Compound & Case & Functional & Remark & Shortest Ir–Ir bond length [Å] & Length of the longest iridium–iridium bond [Å] & Bond length between surface Ir and adsorbate Cl [Å] \\
\hline
p(2×2)-O/Ir(111) (0.25 ML, fcc hollow) & surface Ir atom (bonded to 9 Ir, and to Cl of the adsorbate; 1.2 Å below the adsorbate-free surface's top heavy atom) beside intact adsorbed SiMe2Cl2, adsorbate coverage of 0.98 per nm² & r²SCAN+rVV10 & at best metastable, as a reacted form is lower & 2.72 & 2.73 & 2.55 \\